- regular Si-Si bond with an added F atom near the SiO$_{2}$/relaxed Si$_{0.5}$Ge$_{0.5}$(001) interface, in the Si$_{0.5}$Ge$_{0.5}$, 0.7 Å away from interface 2: HISS (remark: one site in one model; not checked against measurements) passivation reaction energy (negative if exothermic) exchanging atoms with F2 molecules (Fermi level at mid-gap of Si0.5Ge0.5) -3.04 eV, passivation reaction energy (negative if exothermic) from HF, releasing 1/2 H2 (Fermi level at mid-gap of Si0.5Ge0.5) 0.00 eV